Computed values

Calculations on a missing Ti atom paired with H at an interstitial site (v_{Ti}–H_{i}) in TiSi (titanium monosilicide) (Pnma) with PBEsol (remark: not checked against measurements) yield a formation energy relative to that of H's most stable site (extreme Ti-rich limit, where a native defect costs no energy) of 4.15 eV, a formation energy relative to that of H's most stable site (extreme Si-rich limit, where a native defect costs no energy) of 0.47 eV and a formation energy relative to that of H's most stable site (chemical potentials midway between their two extremes) of 2.14 eV.